crystal & case & theory & remark & result \\
\hline
amorphous O0.7143Ta0.2857 & Gd replacing Ta (Gd(Ta)) & HSE & this method missed its lab check; a learned potential made the glass & SD of vertical charge transition level from E_VBM across defect sites (q: -1 → -2) 0.38 eV \\
amorphous O0.75W0.25 & Zr replacing W (Zr(W)) & HSE & this method missed its lab check; a learned potential made the glass & SD of vertical charge transition level from E_VBM across defect sites (q: -1 → -2) 0.40 eV \\
amorphous O0.6La0.4 & B replacing La (B(La)) & HSE & this method missed its lab check; a learned potential made the glass; only 2 of 6 sites gave a value & SD of vertical charge transition level from E_VBM across defect sites (q: +1 → 0) 0.03 eV \\
amorphous O0.6667Hf0.1667Si0.1667 & O-site vacancy (V(O)) & HSE & this method missed its lab check; a learned potential made the glass; only 6 of 12 sites gave a value & SD of vertical charge transition level from E_VBM across defect sites (q: +2 → +1) 0.17 eV \\
amorphous Al2O3 & interstitial B & HSE & this method missed its lab check; a learned potential made the glass & SD of vertical charge transition level from E_VBM across defect sites (q: +2 → +3) 0.89 eV; SD of vertical charge transition level from E_VBM across defect sites (q: +1 → +2) 0.55 eV \\
amorphous Si0.4N0.4O0.2 & Si antisite on the N site (Si(N)) & HSE & this method missed its lab check in oxides; a learned potential made the glass; only 3 of 6 sites gave a value; often inside a band & SD of vertical charge transition level from E_VBM across defect sites (q: +1 → +2) 0.27 eV \\
amorphous O0.6667Hf0.3333 & C replacing O (C(O)) & HSE & this method missed its lab check; a learned potential made the glass & SD of vertical charge transition level from E_VBM across defect sites (q: +1 → +2) 0.41 eV; SD of vertical charge transition level from E_VBM across defect sites (q: +1 → 0) 0.38 eV; SD of vertical charge transition level from E_VBM across defect sites (q: 0 → +1) 0.44 eV; SD of vertical charge transition level from E_VBM across defect sites (q: -1 → 0) 0.13 eV; SD of vertical charge transition level from E_VBM across defect sites (q: -1 → -2) 0.30 eV; SD of vertical charge transition level from E_VBM across defect sites (q: -2 → -1) 0.38 eV \\
amorphous O0.6364La0.1818Hf0.1818 & Cu interstitial defect (Cu(i)) & HSE & this method missed its lab check; a learned potential made the glass & SD of vertical charge transition level from E_VBM across defect sites (q: +3 → +2) 0.50 eV; SD of vertical charge transition level from E_VBM across defect sites (q: +2 → +1) 0.50 eV; SD of vertical charge transition level from E_VBM across defect sites (q: +1 → +2) 0.44 eV; SD of vertical charge transition level from E_VBM across defect sites (q: 0 → +1) 0.42 eV; SD of vertical charge transition level from E_VBM across defect sites (q: 0 → -1) 0.22 eV; SD of vertical charge transition level from E_VBM across defect sites (q: -1 → 0) 0.38 eV \\